Calculated properties

## monoclinic V4W2Ga3C3 (C2/c)
DFT-r2SCAN results
theoretical electronic band gap: 0.00 eV

## ε-Bi2O3 (Pccn)
DFT-HSE06 results
theoretical electronic band gap: 3.27 eV
expt.: Bi2O3 (phase not stated): band gap = 2.8 eV (n-type electrode)

## NiAsP (Pmn21)
DFT-r2SCAN results
theoretical electronic band gap: 0.00 eV

## orthorhombic KNaAl2O(AsO4)2 (Pnma)
DFT-HSE06 results
theoretical electronic band gap: 5.77 eV

## Hf3Se4 (P63/m)
DFT-r2SCAN results
theoretical electronic band gap: 0.00 eV

## triclinic Mn3Sb5O9I3 (P-1)
DFT-HSE06 results
theoretical electronic band gap: 3.20 eV

## orthorhombic DyAsSe (Pnma)
DFT-HSE06 results
remark: 4f levels left out
theoretical electronic band gap: 0.00 eV

## rhombohedral Na2MnCl6 (R-3)
r2SCAN+U+rVV10 results
theoretical electronic band gap: 1.21 eV

## orthorhombic CaMgZn (Pbcm)
DFT-r2SCAN results
theoretical electronic band gap: 0.00 eV

## trigonal Tl3PbZn2F9 (P-3m1)
DFT-HSE06 results
theoretical electronic band gap: 4.93 eV

## monoclinic KBeScF6 (P21/m)
DFT-HSE06 results
theoretical electronic band gap: 8.68 eV

## rhombohedral La2CoGeO6 (R-3)
DFT-HSE06 results
theoretical electronic band gap: 4.33 eV

## CuAuSe3S (P21/m)
DFT-HSE06 results
theoretical electronic band gap: 0.60 eV

## Li2MnGeBr6 (R3)
r2SCAN+U+rVV10 results
theoretical electronic band gap: 3.24 eV

## tetragonal KH4Cl5 (I41/a)
DFT-HSE06 results
theoretical electronic band gap: 6.97 eV

## monoclinic Sc6GeTe3Se2 (C2/m)
DFT-HSE06 results
theoretical electronic band gap: 0.00 eV